First-principles data

- Mn3Co4Ni [Amm2]: SevenNet-l3i5 (machine-learned potential) incompressibility 195 GPa